We ran DFT (r2SCAN) on As2Cu2Mg in I4/mmm, tetragonal and found that its resistivity times mean free path along worst axis is 17.0 ×10⁻¹⁶ Ω m².